{"compound": "dried non-crystalline SiO2 with strained, surface-exposed Si and free OH at an areal density of 1.4 nm⁻²", "system": "surface Si atom (bonded to 4 O, and to N of the adsorbate; 1.5 Å below the adsorbate-free surface's top heavy atom) beside intact adsorbed N2H4, coverage 0.69 per nm²", "method": "r2SCAN on r2SCAN+rVV10 geometries", "remark": "one small patch, and a learned potential made the glass; the surface is metastable, as it has a lower form", "Bader charge on Si in the ground state [e]": 3.20, "Bader atomic charge q(Si) in the core-hole final state, hole charge counted [e]": 3.27}